Calculated properties

formula; space group; system; functional; remark; result
crystalline BNH3F3; -; Pbca molecular crystal, 8 f.u. per primitive cell; r2SCAN-D4//rev-vdW-DF2; "the same calculation in rev-vdW-DF2 missed its lab check on differences between like compounds; melting and decomposition are ignored; the molecule's bonding changes as it leaves the crystal"; "log10 of the vapor pressure in Pa (25 °C) -6.4; log10 of the vapor pressure in Pa (175 °C) 0.5; log10 of the vapor pressure in Pa (225 °C) 1.9; log10 of the vapor pressure in Pa (275 °C) 3.0; sublimation temperature at a vapor pressure of 1 Torr 508 K"
interstitially incorporated C close to where the Al2O3 film meets the 4H-SiC(0001) substrate; -; 4.4 Å into the amorphous Al2O3 from interface 2, the C face, (000-1), of 4H-SiC against Al2O3, bonded to 1 Al + 2 O at charge +2, bonded to 3 Al + 1 O at charge -2, Fermi level at the VBM of 4H-SiC, against graphite; DFT-HSE06; "one site in one model; includes a wider rearrangement of the stack; not converged with the cell's size; not checked against measurements"; formation energy (charge +1) 3.31 eV
3C-SiC; -; Mn-for-Si substitution (MnSi), 3C polytype, charge -1, spin 2, about Cs symmetry, nucleus: Mn with 4 C at 2.01 to 2.02 Å, part of the defect and with the most spin; PBEsol on HSE06 geometries; -; net spin on the atom (in its Voronoi cell) 3.041 electrons
oxygen vacancy (V_O) in a-SnO2; -; Fermi energy at E_C, chemical potential set by ½O2; HSE06 (relaxed in HSE06); "a learned potential made the glass; not checked against measurements"; standard deviation over sites of the formation energy (charge +2) 0.56 eV
HfO2; Pca21, No. 29; F-for-O substitution neighboring an Y-for-Hf substitution (FO–YHf), lowest-energy configuration for each charge state; DD-r2SCAN; not checked against measurements; "relaxation volume (charge 0) 6.6 Å³; slope of the formation energy with tensile biaxial strain in the (001) plane (charge 0) -122 meV/%; slope of the formation energy with tensile strain under uniaxial stress along [100] (charge 0) -39 meV/%"
bare NiAl(110) surface; -; ordered monolayer of the thiol C11H25NS (R-SH → RS* + ½ H2, R = 11-aminoundecyl); BEEF-vdW on rev-vdW-DF2 geometries; this kind of calculation missed its lab check; packing density with the lowest energy per molecule (out of 3.46 and 4.33) 4.33 molecules/nm²
reaction CH3OH* → CH3* + OH* on Ru(10-15) precovered with 0.6 cymene per nm²; -; 1.69 nm² cell, cymene: p-cymene; rev-vdW-DF2; "not checked against measurements; the search may have missed a lower arrangement of the layer"; reaction energy (each species adsorbed separately) -1.36 eV
entrance-channel complex of the gas-phase Ru(NH2)2Cl2 + NH3 → Ru(NH2)3Cl + HCl protolysis; -; calculated as a singlet; ωB97X-D3(BJ); -; "entropy at 298 K and 1 bar relative to the separated reactants -153.3 J/(mol K); total Hirshfeld charge on the first reactant's atoms -0.32 e"
SiO2/4H-SiC structure with polar interfaces; -; "O atom (bonded to 2 Si at 1.65 to 1.69 Å with an angle of 144°; 1.1 Å from the defect's centre; 0.4 Å into the 4H-SiC from the interface at the Si face (0001) of 4H-SiC) at a C vacancy (charge 0; 1.3 Å into the 4H-SiC from the interface at the Si face (0001) of 4H-SiC) in a stack"; r2SCAN ΔSCF on HSE06 geometries; "atoms' shifts narrowly missed their lab check; one small model of the interface; atoms move off their sites"; core-level O 1s binding-energy shift (relative to the same atom without the defect) -0.12 eV
monoclinic P21/c Hf0.5Zr0.5O2 with 6.25% cation-site Ba doping and 3.12% of O sites vacant for charge compensation; -; in-plane lattice fixed to the polar phase's (001) plane at -2% biaxial strain, most stable orientation of this phase, one Hf15Zr15Ba2O62 special quasirandom structure; HSE06 on r2SCAN+rVV10 geometries; not checked against measurements; "highest filled level relative to the polar Pca21 film's (aligned at the anions) -0.11 eV; lowest empty level relative to the polar Pca21 film's (aligned at the anions) -0.05 eV"
gaseous La(OH)(OEt)2; -; name: diethoxo(hydroxo)lanthanum; ωB97X-D3(BJ); -; zero-point energy 4.119 eV
orthorhombic (Pca2_1) Hf0.5Zr0.5O2(001) ferroelectric capacitor with Ti-terminated TiN(111) electrodes at zero bias; -; 8 cation planes thick, ordered alloy, rock-salt TiN strained to fit the film, single domain, polarization counted from cubic fluorite, with Ga in place of all the outermost cations and 1/2 O removed for each outermost cation at its top interface, at the bottom electrode; PBEsol on r2SCAN+rVV10 geometries; "the same calculation in r2SCAN+rVV10 missed its lab check; an interface reacted; includes any change in the interface's bonding"; change in the electron barrier on polarization switching (pointing away from the electrode minus toward it) 0.56 eV
amorphous Ga2O3; -; "Ga atom (neighbours O at 1.83, 1.83, 1.86 and 1.88 Å; nearest metal Ga at 2.82 Å; 4.97 Å from the defect) at an O vacancy holding one H (charge 0; as H on metal; the missing O was bonded to 3 Ga; nearest metals Ga at 1.9 Å, Ga at 2.1 Å, Ga at 2.3 Å, Ga at 3.1 Å and Ga at 3.1 Å)"; DFT-r2SCAN; "a learned potential made the glass; this form is never the stable one in HSE06"; "net s spin on the atom (in its PAW sphere) 0.006 electrons; net p spin on the atom (in its PAW sphere) 0.004 electrons; net d spin on the atom (in its PAW sphere) 0.001 electrons"
a-In–Ga–Zn–O with cation ratio In:Ga:Zn = 10:1:1; -; "O atom (bonded to 2 In and 1 Zn; to 3 In and 1 Zn without the defect; 3.59 Å from the defect) at interstitial H (charge -1; as a hydroxyl; nearest metals In at 2.5 Å, In at 2.6 Å, In at 2.7 Å, In at 2.7 Å and In at 3.0 Å)"; DFT-r2SCAN; "not checked against measurements; a learned potential made the glass; it may ionize in a larger cell; metals trap two of the electrons, and in HSE06 such forms are almost never as stable as charge +1; includes a lasting rearrangement of the glass; without the cell's charged background, about 0.2 eV higher per unit of positive charge; with the core hole its sign may differ"; "initial-state O 1s binding-energy shift (relative to its element's mean in the defect-free film) -0.89 eV; initial-state O 1s binding-energy shift (relative to the same atom without the defect) -0.48 eV"
α-cristobalite SiO2(101) with 4.9 single silanols per nm²; -; band of the antisymmetric C-H stretch of CH3 bonded to O (2 modes per cell) at the reacting site after the step O-H* + Hf(MeCp)2Me(OMe) → O-Hf(MeCp)Me(OMe)* + MeCpH, 1.6 nm² cell; rev-vdW-DF2; "not checked against measurements; the product may have lower forms"; infrared intensity (per cell, field normal to the surface) 15 km/mol
amorphous indium gallium oxide with an atomic In:Ga ratio of 1:1; -; "In atom (bonded to 5 O; 3.56 Å from the defect) at an O vacancy (charge +2; the missing O was bonded to 3 In and 1 Ga; nearest metals In at 2.1 Å, Ga at 2.2 Å, In at 2.3 Å, In at 2.6 Å and Ga at 3.4 Å)"; DFT-r2SCAN; "not checked against measurements; a learned potential made the glass; without the cell's charged background, about 0.2 eV higher per unit of positive charge; with the core hole its sign may differ"; "initial-state In 1s binding-energy shift (relative to its element's mean in the defect-free film) 0.30 eV; initial-state In 1s binding-energy shift (relative to the same atom without the defect) 0.32 eV"
Ba,Ta-codoped polar orthorhombic Hf0.5Zr0.5O2 (Pca2₁) with 3.12% Ba and 6.25% Ta on the cation sites; -; zero external stress, random alloy modelled by one Zr15Hf14Ta2BaO64 SQS; DFT-HSE06; -; "mean static permittivity (at fixed strain) 24.6; static permittivity along the long axis a (at fixed strain) 21.1; static permittivity along b (at fixed strain) 27.3; static permittivity along the polar axis c (at fixed strain) 25.3"
clean surface of Al2O3 in the amorphous phase; -; Cl atom (bonded to Si) of intact adsorbed SiH2Cl2, adsorbed at a surface density of 0.90 × 10¹⁴ per cm²; r2SCAN ΔSCF on r2SCAN+rVV10 geometries; "its lab check passed, but had no case like this; one small patch, and a learned potential made the glass; at best metastable, as a reacted form is lower"; core-level Cl 2p3/2 binding energy (from the vacuum level of the adsorbate-free surface, calibrated to one measured line) 206.44 eV
Sc-doped ZnO (P63mc, 1.39% of Zn sites substituted, 5.9×10²⁰ cm⁻³); -; neutral dopants on a regular lattice, r2SCAN cell of the dopant-free crystal, SOC off; TASK on r2SCAN geometries; not checked against measurements; "shift on doping of the lowest level into which the valence band edge splits -0.280 eV; spectral weight of the lowest level into which the valence band edge splits 11 %; shift on doping of the second-lowest level into which the valence band edge splits 0.014 eV; spectral weight of the second-lowest level into which the valence band edge splits 84 %"
amorphous gallium zinc oxide with an atomic Ga:Zn ratio of 1:5; -; "Zn atom (bonded to 4 O; 2.57 Å from the defect) at interstitial H (charge +1; as a hydroxyl; nearest metals Zn at 2.3 Å, Zn at 2.5 Å, Zn at 2.5 Å, Zn at 2.6 Å and Zn at 2.7 Å)"; HSE06 on r2SCAN geometries; "such values missed their lab check; a learned potential made the glass"; quadrupole coupling C_Q of ⁶⁷Zn -20.4 MHz
clean Ni(111) single-crystal surface; -; ordered monolayer of the alkyne C14H26 (R-C≡CH → RCC* + ½ H2, R = dodecyl), molecules packed at 5.5 per nm², 2 to a cell; rev-vdW-DF2; "this kind of calculation missed its lab check; such tilts were far too large"; mean tilt of the tails from the surface normal 21 degrees
second transition state in the aqueous oxidation of the Ge-Si bond of GeH(SiH3)(OH)-SiH3 (a cluster model of SiGe) by peracetic acid with HF; -; "3 further explicit waters, etchant at 1 mol/L, its parts already together, multistep oxidation; at this point: Ge-O forms, Ge-Si breaks, O-O breaks and 3 H transfers"; ωB97M-V/SMD//B3LYP-D4; -; "Ge-Si Wiberg bond order (bond to the leaving group) 0.71; intrinsic atomic orbital charge on the central Ge 0.36 e; intrinsic atomic orbital charge on the leaving Si 0.70 e; Ge-O Wiberg bond order (forming bond) 0.15"
gaseous Ni(OH)(iPr-amd)⁺; -; cation of: (N,N'-diisopropylacetamidinato)(hydroxo)nickel; ωB97M-V//ωB97X-D3(BJ); a ground state's spin is unsure; ground-state spin multiplicity 4
Si(100)-(2×1):Cl with one Cl per dimer Si atom; -; one impact of a neutral 50 eV Xe atom, normal incidence, impact parameter 1.91 Å to Si (1.2 Å below the top) and 0.14 Å to another Si (2.5 Å below the top), slab at 0 K, at the instant of peak force on the projectile; RPBE on r2SCAN geometries; "not checked against measurements; one trajectory, not a mean"; potential energy (relative to the slab at rest and the projectile far away) 16.62 eV
Mo; Im-3m, No. 229; Cu-Cl complex formed by replacing two Mo atoms with one Cu and one Cl, supercell with 108 lattice sites; DFT-r2SCAN; this method missed its lab check on indium's pairs in Cu and Ag; binding energy (of the most stable configuration found, positive if they attract) 0.413 eV
rhombohedral LaAlO3; R-3c; Si on Al's site next to Sr on La's site, charge 0; DFT-r2SCAN; such values missed their lab check; "initial-state O 1s binding-energy shift from the perfect crystal (one atom 1.5 Å from the defect's centre) 0.22 eV; initial-state O 1s binding-energy shift from the perfect crystal (one atom 1.6 Å from the defect's centre) 0.29 eV; initial-state O 1s binding-energy shift from the perfect crystal (one atom 1.7 Å from the defect's centre) 0.34 eV; initial-state O 1s binding-energy shift from the perfect crystal (one atom 3.0 Å from the defect's centre, the lower in value of 2 sorts there) -0.18 eV; initial-state O 1s binding-energy shift from the perfect crystal (one atom 3.0 Å from the defect's centre, the higher in value of 2 sorts there) 0.35 eV; initial-state O 1s binding-energy shift from the perfect crystal (mean over 2 atoms 3.1 Å from the defect's centre, the lower in value of 2 sorts there) -0.09 eV"
amorphous indium zinc oxide with an atomic In:Zn ratio of 1:2; -; "Zn atom (bonded to 4 O; 3.91 Å from the defect) at interstitial H (charge -1; as H on metal; nearest metals Zn at 1.9 Å, In at 1.9 Å, Zn at 1.9 Å, Zn at 3.2 Å and Zn at 3.2 Å)"; HSE06 on r2SCAN geometries; "such values missed their lab check; a learned potential made the glass; usually not the lowest form at this charge; includes a lasting rearrangement of the glass"; quadrupole coupling C_Q of ⁶⁷Zn 24.0 MHz
adsorbate-free Ge-terminated Si(001) surface with 2×1 periodicity; -; neutral Pb atom on Si's site, 2.36 nm² slab cell; r2SCAN+rVV10; -; "mean length of the Pb atom's bonds to the host (in the second atomic layer) 2.70 Å; mean length of the Pb atom's bonds to the host (in the third atomic layer (between the dimer rows)) 2.61 Å; mean length of the Pb atom's bonds to the host (in the third atomic layer (under a dimer row)) 2.82 Å; mean length of the Pb atom's bonds to the host (in the fourth atomic layer (between the dimer rows)) 2.60 Å; mean length of the Pb atom's bonds to the host (in the fourth atomic layer (under a dimer row)) 2.59 Å; mean length of the Pb atom's bonds to the host (in the sixth atomic layer) 2.58 Å"
CeO2; Fm-3m, No. 225; fluorite structure, (001)[100] shear, other stress components relaxed; DFT-r2SCAN; -; "strain normal to the plane (at 1.4% shear strain) 0.0 %; strain normal to the plane (at 3.5% shear strain) 0.0 %; strain normal to the plane (at 7% shear strain) 0.2 %; strain normal to the plane (at 10.5% shear strain) 0.4 %; strain normal to the plane (at 14% shear strain) 0.7 %; strain normal to the plane (at 17.5% shear strain) 1.2 %"
bare wurtzite ZnO(10-10); -; "surface Zn atom (bonded to 3 O, and to C of the adsorbate; 0.2 Å above the adsorbate-free surface's top heavy atom) beside the adsorbed product of the step AlMe3 → AlMe2* + Me*, coverage 0.75 per nm²"; r2SCAN+rVV10; the product may have lower forms; "shortest bond length Zn-O 2.01 Å; longest bond length Zn-O 2.16 Å; bond length Zn-C (to the adsorbate) 1.97 Å"
β-Si3N4; -; B-for-Si substitution neighboring a Mg-for-Si substitution (BSi–MgSi), lowest-energy configuration for each charge state; DFT-r2SCAN; "the supercell may bias an open shell's anisotropy; not checked against measurements"; "lowest principal value of the elastic dipole (positive if it expands the crystal) (charge -2, Fermi level at the valence band top) 1.1 eV; middle principal value of the elastic dipole (positive if it expands the crystal) (charge -2, Fermi level at the valence band top) 5.1 eV; highest principal value of the elastic dipole (positive if it expands the crystal) (charge -2, Fermi level at the valence band top) 9.2 eV"
the product complex of the gas-phase protolysis TaCp(CO)4 + HI → TaI(CO)4 + CpH; -; singlet; ωB97M-V//ωB97X-D3(BJ); not checked against measurements; enthalpy at 298 K relative to the separated reactants -14.8 kJ/mol